Computed values

ωB97X-D3(BJ) run on gaseous Sc(OMe), name: methoxoscandium finished: q_Hirshfeld(Sc) = 0.23 e, net Hirshfeld charge on the methoxide ligand = -0.23 e
PBE0-D3(BJ) on r2SCAN+rVV10 geometries run on amorphous silicon nitride with 20 at.% incorporated H (SiN:H, simulated as Si44N62H26), one NO molecule, most favorable site in one cell, center to nearest glass atom 2.05 Å before insertion, shortest contact after insertion 2.15 Å for N–H (remark: not checked against measurements; the glass is a bond-switching model; the search can miss sites where the gas takes an electron or reacts) finished: incorporation energy E_inc (free-gas reference, negative means bound) = 0.07 eV
HSE06 on r2SCAN geometries (VASP) run on GaAs (space group No. 216), N on As's site at the coherent twin boundary on (111), rotational twin, 0 charge state, energy at its bulk site set to zero (remark: not checked against measurements) finished: site energy at 1.2 Å from the fault center toward the cation face (hexagonal stacking) = 0.005 eV, E_site (cubic stacking, 2.1 Å from the fault midplane toward the anion face) = 0.009 eV, E_site at d = 4.5 Å from the fault center (cation-face side, cubic layer) = 0.004 eV
PBE0-D3(BJ)/SMD//B3LYP-D4 run on conversion of CH3C(O)OOH and SiF(OH)2(SiH3) to CH3COOH and SiF(OH)2(OSiH3) in an aqueous medium, undissociated species, c = 1 mol/L, pure H2O as implicit solvent only (remark: checked against only a few measurements) finished: Gibbs free energy change for the reaction at 25 °C = -520.2 kJ/mol
RPBE//rev-vdW-DF2 run on dissociation of adsorbed CH3CC into CH2CC* and H* on Si-terminated TaSi2(10-12) (remark: not checked against measurements) finished: surface reaction energy ΔE, each adsorbate in its own cell = 0.77 eV
transition-state theory on optB88-vdW//r2SCAN+rVV10 run on amorphous SiO2 with 4.1 OH/nm², reaction WF6 → WF5* + F* at a full inhibitor layer of acetic acid (bound by AcOH + OH* → C2H3O2* + H2O; 3.4 per nm²), less one molecule per cell,, 10 Pa gas pressure, 1.45 nm² cell (remark: not checked against measurements; one patch of a glass that a learned potential made; the product can fall back, so it assumes a further step that takes 1 s; the slab has a lower form; with estimated vibrations) finished: log10 of the net turnover frequency in s⁻¹ at 250 °C, neglecting competing reactions = -12.4, log10 of the net turnover frequency in s⁻¹ at 400 °C, neglecting competing reactions = -12.8, log10 of the net turnover frequency in s⁻¹ at 550 °C, neglecting competing reactions = -13.1
HSE06 ΔSCF run on amorphous HfO2 on an amorphous Al2O3 substrate, Hf atom (bonded to 6 O at 1.93 to 2.23 Å; 5.9 Å into the amorphous HfO2 from the interface) in a stack (remark: atoms' shifts narrowly missed their lab check; one small model of the interface; the frozen core made Hf's shifts 21% too large in test molecules) finished: Hf 4f binding energy shift relative to the average inside the amorphous HfO2 = -0.33 eV
r2SCAN + transition-state theory run on V_O in a-In-Ga-O (In:Ga = 1:1), 180-atom model no. 5 (remark: a learned potential made the glass; not checked against measurements) finished: log10 D (cm²/s) at 100 °C, E_F at the CBM, with trapping in charge state 0 = -16.4, log10 D (cm²/s) at 200 °C, E_F at the CBM, with trapping in charge state 0 = -13.4, log10 D (cm²/s) at 300 °C, E_F at the CBM, with trapping in charge state 0 = -11.4, log10 D (cm²/s) at 400 °C, E_F at the CBM, with trapping in charge state 0 = -10.1
ωB97M-V//ωB97X-D3(BJ) run on gaseous SiBrI2⁺, cation of: bromodiiodosilyl radical finished: ground-state spin multiplicity (2S + 1) = 1
r²SCAN run on single H substituting for one O in amorphous Ga–Zn oxide of composition Ga:Zn = 5:1, defect charge +1, Ga–H bond of 1.56 Å, H to nearest O 2.43 Å (remark: a learned potential made the glass; this method's wavenumbers just missed their lab check) finished: ω_max of H (harmonic) = 1907 cm-1, Bader atomic charge of H = -0.44 e
binary-encounter-Bethe (BEB) theory on Hartree-Fock orbitals with an ωB97M-V threshold run on gaseous PbH3, name: lead trihydride (remark: not checked against measurements; too low, as an outer core shell is left out) finished: electron-impact total ionization cross section (TICS) at 10 eV = 0.322 Å², electron-impact total ionization cross section (TICS) at 12 eV = 0.757 Å², electron-impact total ionization cross section (TICS) at 15 eV = 1.97 Å², electron-impact total ionization cross section (TICS) at 20 eV = 3.49 Å², electron-impact total ionization cross section (TICS) at 30 eV = 5.21 Å², electron-impact total ionization cross section (TICS) at 50 eV = 5.94 Å²
r²SCAN run on interstitial hydrogen in low-density amorphous InGaZnO4 (4.75 g/cm³), defect charge -1, hydroxyl bridging Ga and In via its O, with bonds of 1.85 and 2.22 Å respectively, H to next O 1.9 Å (remark: a learned potential made the glass; this method's wavenumbers just missed their lab check) finished: harmonic O-H stretching frequency = 3394 cm-1, d_O-H = 0.983 angstrom, Bader atomic charge of H = 0.61 e
r²SCAN run on 3C-SiC, cadmium dopant on a silicon site (Cd_Si), defect charge +1, spin magnetic moment 3 μ_B finished: Cd off-site displacement Δr = 0.01 angstrom
r2SCAN+rVV10 run on tBuOH adsorbed on Ir(111), with a quarter layer of O in fcc hollows (2×2), coverage 0.98 per nm², intact finished: net Bader charge of the adsorbate = 0.13 e, adsorbate-induced work function change = -1.14 eV
rev-vdW-DF2 run on reaction RuO(cymene)* → Ru(cymene)* + O* on Ru(0001), cymene: p-cymene (remark: this method puts whole depositions too far uphill) finished: surface reaction energy ΔE, each adsorbate in its own cell = -0.55 eV
rev-vdW-DF2//r2SCAN+rVV10 run on clean (110) surface of molybdenum, reaction MoCl5 → MoCl4* + Cl* at a full inhibitor layer of tris(dimethylamino)(methyl)silane (bound by SiMe(NMe2)3 → SiC5H15N2* + C2H6N*; 1.3 per nm²), 1.54 nm² supercell (remark: not checked against measurements; the inhibitors move aside, over an unknown barrier) finished: E(adsorbed products) − E(separated reactants) = -2.38 eV
r2SCAN-D4/SMD//B3LYP-D4 run on Si–N bond-breaking reaction between H2F3⁻ and a cluster mimicking silicon nitride (Si(NHSiH3)2(OH)-NHSiH3) under aqueous conditions, with 3 extra explicit water molecules and 1 M etchant, via an associative route (remark: this method missed its lab check; in ωB97M-V/SMD it lies below a neighboring minimum, so is no barrier from that side) finished: ΔG_TS2 relative to the free reactants (Si-N breaking, T = 25 °C) = 1.1 kJ/mol
ωB97M-V//ωB97X-D3(BJ) run on dissociative attachment process e + MoCl4(NH2) → Cl + MoCl3(NH2)⁻ in the gas phase (remark: not checked against measurements) finished: thermochemical threshold at 0 K = -0.18 eV
B2GP-PLYP-D3(BJ)//ωB97X-D3(BJ) run on gas-phase dissociation SiF(NHMe) → Si(NHMe) + F (remark: not checked against measurements) finished: bond cleavage energy at 0 K = 6.26 eV
r2SCAN+rVV10//rev-vdW-DF2 run on layer of adsorbed C6H6 on Si/Ti-terminated C54-phase TiSi2(131) (lattice parameters a < b < c), surface cell area 1.84 nm² (remark: not checked against measurements) finished: coverage-averaged adsorption energy at 0.5/nm², per adsorbate, negative when stable = -1.48 eV, coverage-averaged adsorption energy at 1.1/nm², per adsorbate, negative when stable = -1.45 eV, coverage-averaged adsorption energy at 1.6/nm², per adsorbate, negative when stable = -1.25 eV, coverage-averaged adsorption energy at 2.2/nm², per adsorbate, negative when stable = -1.12 eV, coverage-averaged adsorption energy at 2.7/nm², per adsorbate, negative when stable = -1.04 eV
ωB97M-V//ωB97X-D3(BJ) run on gaseous FeBr(CO)4, name: bromotetracarbonyliron (remark: not checked against measurements; a ground state's spin is unsure) finished: first adiabatic ionization energy = 7.91 eV
r2SCAN-D4//ωB97X-D3(BJ) run on dissociative attachment process e + CrO3 → O + CrO2⁻ in the gas phase (remark: not checked against measurements; the double hybrid and the other functionals disagree) finished: thermochemical threshold at 0 K = 2.50 eV
ωB97X-D3(BJ) run on the transition state of the gas-phase silylation SiHCl3 + Si2H6 → SiH3SiHCl2 + SiH3Cl, singlet path finished: Si···Cl separation in the nascent bond = 2.48 angstrom, Si–Cl Mayer bond order (forming bond) = 0.48
HSE06 on r2SCAN geometries run on a-InGaZnO (In:Ga:Zn = 2:2:1), Ga atom (bonded to 4 O at 1.81 to 1.90 Å), defect-free, melt-quenched sample 5 (remark: such values missed their lab check; a learned potential made the glass; the sign means little, as η is near 1) finished: ⁷¹Ga quadrupole coupling constant (C_Q) = 22.4 MHz